DFT results

Crystal & Space group & System & Method & Result \\
\hline
orthorhombic NiSiTi & Pnma, No. 62 & - & r2SCAN & theoretical energy band gap 0.00 eV \\
dibarium ferrite & P4/mmm, No. 123 & ↑↓↑↓ spin order & PBEsol+U & magnetic moment 0.00 μB/atom \\
Au$_{2}$LaSi$_{2}$ & P4/nmm, No. 129 & constrained to the UAu$_{2}$Si$_{2}$ lattice & HSE06 & theoretical energy band gap 0.00 eV \\
Mg2CdH6 & Fm-3m & - & PBEsol & formation energy from the elements 0.31 eV atom⁻¹ \\